Calculated properties

r²SCAN+rVV10 run on glassy Ta0.55La0.18Nb0.16Hf0.11O2.265 (remark: a learned potential made the glass) finished: harmonic cV at 500 K = 0.370 J/(g K), harmonic cV at 600 K = 0.383 J/(g K)
r2SCAN run on glassy Zr0.69Si0.25Hf0.06O2 (remark: a learned potential made the glass) finished: static k value = 17.726
r²SCAN+rVV10 run on glassy B0.6C0.4 (density 1.830 g/cm³) (remark: a learned potential made the glass) finished: isotropic pressure = -6.7 GPa
HSE06 run on glassy O0.6Zn0.2Sn0.2, V_O, mean over sites (remark: this method missed its lab check; a learned potential made the glass; only 1 of 6 sites gave a value) finished: vertical level position in the gap measured from EV, charge change -1 to 0 = 2.26 eV, vertical CTL (-1 → 0) depth from the CBM = 0.40 eV, vertical level position in the gap measured from EV, charge change -1 to -2 = 3.74 eV, vertical CTL (-1 → -2) depth from the CBM = -1.08 eV